Calculated properties

CLa5S4 [#87] by r2SCAN -> volume 24.8 Å^3/atom
KPbSnBr6 [P-31c] by r2SCAN+rVV10 -> closest Sn–Br contact distance 2.78 Å, closest Pb–Br contact distance 3.02 Å, closest K–Br contact distance 3.24 Å
AgAu2Mg [#119] by r2SCAN -> real part of the dielectric function at 633 nm -17, imaginary permittivity ε″ at 633 nm 6.1
AlPaPt2 [#194] by r2SCAN -> reflectance at a wavelength of 450 nm 38 %, reflectance at a wavelength of 550 nm 44 %, reflectance at a wavelength of 633 nm 49 %, reflectance at a wavelength of 650 nm 50 %
Ni3PtGa2 [Cmmm] by r2SCAN -> Fermi-level density of states g(EF) in the presence of SOC 0.46 per eV per atom
Br3La3N2 [#63] by r2SCAN+rVV10 -> electron occupation of the 4p subshell per bromine atom 5.3, occupied Br 4p band center relative to the valence band maximum -3.50 eV
Ga2Mg8Sn [#12] by r2SCAN -> elastic tensor component C46 0.8 GPa
AgBaGa2Zn [#119] by r2SCAN -> position of the reflectivity dip 400 nm, reflectance at the dip 45 %
Co2PtZr5 [#140] by r2SCAN -> plasma frequency ωp 2.49 eV, r.m.s. Fermi speed 2.03 ×10⁵ m/s, electrical resistivity times electron MFP 17.8 ×10⁻¹⁶ Ω m², smallest principal plasma frequency 1.91 eV, largest principal plasma frequency 2.74 eV, resistivity scaling figure of merit ρλ for the best axis 15.2 ×10⁻¹⁶ Ω m²
GaGe2Ru3Sc3 [#189] by r2SCAN -> EFG tensor eigenvalue Vzz for Ge 10.1 ×10²¹ V/m², Ge-site field-gradient asymmetry parameter 0.00, Ge quadrupolar coupling magnitude 47.9 MHz, highest zero-field quadrupole resonance frequency of the Ge nuclei 7.98 MHz
Cu3SSe2 [#63] by r2SCAN -> bulk modulus B0 77 GPa
C6H5Br3Se [#15] by HSE06 -> calculated Eg (direct) 2.45 eV, bandgap calculated with spin–orbit coupling (SOC) 2.31 eV
Cd2In2IrLi2Pt [#115] by r2SCAN -> volume 17.0 Å^3/atom
Os2P2Yb [#139] by r2SCAN -> E_f -0.81 eV atom⁻¹
InPtRh2 [#119] by r2SCAN -> E_f -0.28 eV atom⁻¹
Ba3HfMn2O9 [#194] by HSE06 -> calculated Eg (direct) 3.93 eV, bandgap calculated with spin–orbit coupling (SOC) 3.92 eV
CrMo4Ta3 [#123] by r2SCAN -> closest Mo–Cr contact distance 2.67 Å, closest Ta–Mo contact distance 2.75 Å
CrMoNi2 [#123] by r2SCAN -> local magnetic moment on Mo -0.69 μB, local magnetic moment on Cr 2.09 μB, local magnetic moment on Ni 0.15 μB
Nb3Ta4Ti [#47] by r2SCAN -> plasma frequency ωp 5.66 eV, r.m.s. Fermi speed 4.10 ×10⁵ m/s, electrical resistivity times electron MFP 6.90 ×10⁻¹⁶ Ω m², smallest principal plasma frequency 4.53 eV, largest principal plasma frequency 6.96 eV, resistivity scaling figure of merit ρλ for the best axis 4.75 ×10⁻¹⁶ Ω m²
SrPd4As2 [Cmmm] by r2SCAN -> As quadrupolar coupling magnitude 115 MHz, highest zero-field quadrupole resonance frequency of the As nuclei 57.9 MHz
LaTaAsO [P4/nmm] by r2SCAN -> interband imaginary permittivity ε″ at 0.5 eV 5.5, interband imaginary permittivity ε″ at 0.75 eV 1.7, interband imaginary permittivity ε″ at 1 eV 0.96, interband imaginary permittivity ε″ at 1.25 eV 0.79, interband imaginary permittivity ε″ at 1.5 eV 1.0, interband imaginary permittivity ε″ at 2 eV 5.9
samarium oxycarbonate [#63] by r2SCAN -> m*_DOS (electrons) 1.8 m0, Nc at room temperature 5.9e+19 cm⁻³, gap to the next-higher conduction band 0.00 eV, effective hole mass 1.8 m0, DOS effective mass m*_DOS (holes) 3.0 m0, effective valence band density of states (300 K) 1.3e+20 cm⁻³
K5BaH7 [Cmcm] by r2SCAN -> avg. Bader vol. (K) 23.9 Å3, avg. Bader vol. (Ba) 30.4 Å3, avg. Bader vol. (H) 19.8 Å3
vanadium oxydifluoride [#5] by r2SCAN+U -> m*_DOS (electrons) 2.8 m0, Nc at room temperature 1.2e+20 cm⁻³, ΔE to next CB (same spin) 0.57 eV, absolute energy difference between the majority- and minority-spin conduction band edges 0.77 eV, effective hole mass 19 m0, DOS effective mass m*_DOS (holes) 13 m0